Computed values

crystal, symmetry, functional, volume per atom [Å³/atom]
chromium disulfide, P2/c, GGA-PBE, 20